FeV3S6 (R-3) by DFT (r2SCAN) → site-resolved magnetic moment (Fe) -3.50 μB, site-resolved magnetic moment (S) -0.12 μB
Zr2EuLaO7 (Imma) by DFT (r2SCAN) → site-resolved magnetic moment (Eu) 5.99 μB